Formula & Case & Method & Remark & Isotropic ¹¹B hyperfine coupling constant [MHz] & ¹¹B anisotropic hyperfine constant b (A∥ = a + 2b) [MHz] \\
\hline
hexagonal boron nitride & vacancy–hydrogen defect pair (V$_{N}$–H$_{i}$), at the measured lattice, charge -1, spin 1/2, about Cs symmetry, nucleus: B with 2 N at 1.48 to 1.58 Å and 1 B at 1.86 Å, with the most spin, mean of 2 alike & r2SCAN on HSE06 geometries & in a test radical the isotropic part was over 25% off the all-electron value & 36.8 & 21.3 \\